DFT results

[rVV10] ZrPt5As (P4/mmm): near-Fermi-level density of states (DOS, window half-width ≈ 0.4 eV) = 0.432 states/eV per atom
[HISS] (101) Sc3PdGa2 surface (P4/mmm), 6.3 Å film: theoretical Eg = 0.00 eV
[DFT (LDA)] ordered MgSn0.5Si0.5N2 (I-4), Sb replacing Si, under -1.5% of biaxial strain in the (001) plane, 1 in 4: theoretical largest gap near EF = 1.933 eV, theoretical energy of the lowest unoccupied state relative to the highest occupied state = 0.000 eV
[DFT-HSE06] (001) AgSbS2 surface (P2/c), 10.8 Å film: valence band maximum below the vacuum level = 5.90 eV